Calculated properties

| formula | system | functional | remark | quadrupole coupling C_Q of ¹¹⁵In [MHz] | field-gradient asymmetry η |
|---|---|---|---|---|---|
| low-density amorphous InGaZnO$_4$ (4.75 g/cm³) | In atom (bonded to 5 O; 3.50 Å from the defect) at interstitial H (charge -1; as a hydroxyl; nearest metals Zn at 2.5 Å, In at 2.6 Å, Zn at 2.6 Å, In at 3.0 Å and Zn at 3.0 Å) | DFT-r2SCAN | such values missed their lab check, which had only other elements; a learned potential made the glass; it may ionize in a larger cell; metals trap two of the electrons, and in HSE06 such forms are almost never as stable as charge +1 | -79 | 0.67 |